{"formula": "Ag₃NiSc₄", "sg": "P4/mmm, No. 123", "case": "temperature: 1200", "xc": "PET-MAD, by classical dynamics", "mean CLTE, 300 K to 1200 K (MD, universal potential) [×10⁻⁶ K⁻¹]": 16.0}
{"formula": "Gd₆Zn₂₃", "sg": "Fm3̄m, No. 225", "xc": "DFT-PBEsol", "maximum on-site magnetic moment [μ_B]": 7.02, "μ_0M_s [T]": 0.00, "absolute spin polarisation at the Fermi level [%]": 0.00, "magnetic energy difference ΔE = E_other − E_FM (lowest-energy other order) [meV per magnetic atom]": -13}
{"formula": "Ca₂Pd₆Sb", "sg": "C2/m, No. 12", "xc": "DFT-r2SCAN", "ΔH_f [eV atom⁻¹]": -0.64}
{"formula": "Pd₆Te(011̄2) surface", "sg": "R3̄m, No. 166", "xc": "r2SCAN+rVV10", "specific surface energy [J/m2]": 1.54}
{"formula": "Al₂Hf(110) surface", "sg": "Fd3̄m, No. 227", "xc": "DFT-r2SCAN", "specific surface energy [J/m2]": 1.79}
{"formula": "As₂BaGeO₈", "sg": "C2/m, No. 12", "xc": "derived from HSE06, and from the study of self-trapping (r2SCAN, with the carrier's self-interaction removed), with any spin-orbit correction", "calculated bandgap with any SOC correction, minus the depth of the hole polaron level [eV]": 2.97}
{"formula": "Ca2GeO4", "sg": "Pbam", "xc": "DD-r2SCANH with spin-orbit coupling", "calculated VBM–CBM gap [eV]": 5.92}
{"formula": "MgSi(010) surface", "sg": "Cmcm, No. 63", "xc": "DFT-r2SCAN", "remark": "on (010), next to Mg and Si", "dissociative adsorption barrier of gas-phase H₂ (r2SCAN) [eV]": 1.05, "E_TS(H₂ dissociation, r²SCAN) [eV]": 1.05, "r2SCAN energy of H₂ fragments coadsorbed on neighboring sites [eV]": 0.56}